With RPBE//rev-vdW-DF2, we obtain for an adlayer of acac on Al-terminated RuAl(100) (1.61 nm² cell, acac: acetylacetonate) (remark: not checked against measurements; lies above a mixture of thinner and denser layers in rev-vdW-DF2) a Ē_f per adsorbate (θ = 1.2 nm⁻², zero of energy: CH4(g), H2O(g), H2(g)) of 4.65 eV, a Ē_f per adsorbate (θ = 1.9 nm⁻², zero of energy: CH4(g), H2O(g), H2(g)) of 4.63 eV and a Ē_f per adsorbate (θ = 4.3 nm⁻², zero of energy: CH4(g), H2O(g), H2(g)) of 6.04 eV.
Calculations on a Zn atom (bonded to 5 O at 1.96 to 2.45 Å) in indium zinc oxide (amorphous, 1 In per 3 Zn) (defect-free, quenched sample 2) with HSE06 on r²SCAN geometries (remark: such values missed their lab check; a learned potential made the glass) yield a nuclear quadrupole coupling constant C_Q of ⁶⁷Zn of 18.1 MHz.
With PBEsol on HSE06 geometries, we obtain for interstitial Mo (Mo_i) in monoclinic HfO2 (space group P21/c) (charge +2, spin 1, about Ci symmetry, nucleus: Hf with 7 O at 2.03 to 2.25 Å, 3.3 Å from the atom with the most spin, mean of 2 alike) (remark: hardly checked against measurements for such a metal; the ground state is unsure; the isotropic part lacks core polarization) a Hf-177 isotropic HFCC of 2.88 MHz and a ¹⁷⁷Hf anisotropic hyperfine parameter b (A∥ = a + 2b) of 0.15 MHz.
With r²SCAN-D4//ωB97X-D3(BJ), we obtain for the electron-induced loss of a singly charged oxygen cation from gas-phase TiOI leaving neutral TiI and 2 free electrons (remark: not checked against measurements) a reaction threshold energy from thermochemistry at 0 K of 20.81 eV.
With ωB97X-D3(BJ), we obtain for the insertion channel of the gas-phase SiH2 + Al(CH3)2Cl reaction leading to Al(SiH2Cl)(CH3)2 a TS entropy at 298 K and 1 bar relative to separated reactants (singlet pathway, step 2 of 2) of -164.1 J/(mol K) and a zero-point vibrational energy (ZPVE) of the transition state relative to the separated reactants for singlet step 2 of 2 of 14.6 kJ/mol.
With r²SCAN, we obtain for N-doped amorphous In-Ga-O (one N_O, In:Ga = 1:2) (at an O site originally bonded to Ga at 1.88 Å, Ga at 1.91 Å, Ga at 1.95 Å) (remark: a learned potential made the glass; not checked against measurements, and a related check on crystals missed; one site in one model) an O vacancy filling energy relative to ½N2 (q = 0 empty, q = -1 filled, EF at the CBM, negative if exothermic) of -0.82 eV and an O vacancy filling energy relative to ½N2 (q = +2 empty, q = -1 filled, EF at the CBM, negative if exothermic) of -0.63 eV.
With optB88-vdW//rev-vdW-DF2, we obtain for the reaction TiI4* + Al* → TiI3* + AlI* on Al-terminated Al3Ti(110) (remark: the same calculation in rev-vdW-DF2 missed its lab check) an activation barrier with respect to the separately adsorbed reactants of 0.28 eV.
Calculations on a Ga atom (bonded to 4 O; to 5 O without the defect; 2.85 Å from the defect) at interstitial H (charge -1; as H on metal; nearest metals Ga at 1.6 Å, Ga at 1.9 Å, Ga at 2.8 Å, Ga at 2.9 Å and Ga at 2.9 Å) in amorphous Ga2O3 with HSE06 on r²SCAN geometries (remark: such values missed their lab check; a learned potential made the glass; usually not the lowest form at this charge) yield a C_Q (e²qQ/h) of ⁷¹Ga of -21.2 MHz.